DFT results

At the r2SCAN+rVV10 level, a neutral sulfur-on-indium antisite (SIn) (site 3 of 4) in Ga4In4SSe7 (Cm) (48-site supercell) shows a total spin moment per cell of 0.971 μB and a maximum atom-resolved spin moment of 0.446 μB.